GGA-PBEsol gives ordered Sc<sub>0.75</sub>Al<sub>0.25</sub>N [Pm-3m] ((001) in-plane biaxial strain of +1.5%) a strain energy of 6.338 meV atom⁻¹ and a mean in-plane stress σ<sub>∥</sub> (positive = tensile) of 6.439 GPa.